compound & space group & theory & remark & ΔHf [eV atom⁻¹] \\
\hline
In2AlBSb4 & Amm2 & LDA & doubtful: it includes the strain energy of another functional's geometry & 0.2 \\
Hf₅Ta₃V₄ & I4mm & MS0 & - & 0.1 \\
Sc₂TiGaO & P4/mmm & HSE06 & - & -1.5 \\
CdPbTeO₆ & P312 & BEEF-vdW & - & -1.0 \\
Cd₂CoSn & P6₃/mmc & HSE06 & - & 0.2 \\
aluminum monoxycarbide & P4̄m2 & LDA & - & -1.4 \\
Zn₅S₃SeTe & R3m & HSE06 & - & -0.8 \\
Cd2Zn2SeTe3 & P3m1 & LDA & doubtful: it includes the strain energy of another functional's geometry & -0.4 \\
Al₄BSb₅ & R3m & optB86b-vdW & doubtful: it includes the strain energy of another functional's geometry & 0.1 \\
ZrFeIrIn & F4̄3m & SCAN & - & -0.4 \\
BiGaSe₃ & R3m & rVV10 & - & -0.4 \\
W₂Ag & Fmmm & SCAN & doubtful: it includes the strain energy of another functional's geometry & 0.5 \\
Cd₄HgSSe₄ & R3m & HSE06 & - & -0.7 \\
AlGa₃P₂Sb₂ & C2 & GGA-PBEsol & - & -0.3 \\
K₂CaTe₂ & Ibam & PBEsol+D3(BJ) & doubtful: it includes the strain energy of another functional's geometry & -1.1 \\
Rb₂NaLiS₂ & P4̄m2 & PET-OMat-S (machine-learned potential) & - & -1.1 \\
indium antimonate & I4₁/amd & MS2 & - & -1.4 \\
PdPt₃Zn₄ & P4/mmm & r²SCAN & - & -0.6 \\
InSnCu₄ & F4̄3m & MACE-MPA-0 (machine-learned potential) & - & 0.0 \\
NaAlSnSe₄ & I4̄ & r²SCAN & - & -0.9 \\
Ta₄C₃Si & Pmm2 & r²SCAN & - & -0.1 \\
Zr₄SiC₂Sb & P6̄m2 & HSE06 & - & -0.9 \\
RaZrO₃ & Pm3̄m & GGA-PBEsol & doubtful: two programs disagree under PBEsol & -3.3 \\
CdTiBr₆ & R3̄ & GGA-PBEsol & - & -1.1 \\
In₃GaAl₂As₆ & P3m1 & AM05 & doubtful: it includes the strain energy of another functional's geometry & -0.3 \\
Sr₂IrRhN₂ & Pmmm & rMS-RPBEl & - & -0.4 \\
HfZrMo4 & F-43m & r²SCAN & - & -0.2 \\
LaIrSi & P4/nmm & vdW-DF-cx & - & -0.9 \\
Al3B2P5 & R3m & LDA & - & -0.3 \\
FeRu2In & R-3m & GGA-PBEsol & - & 0.2 \\
Na2KAt3 & P-3m1 & TM & - & -1.3 \\
HfZn2Sb & I-4m2 & HSE06 & doubtful: it includes the strain energy of another functional's geometry & -0.3 \\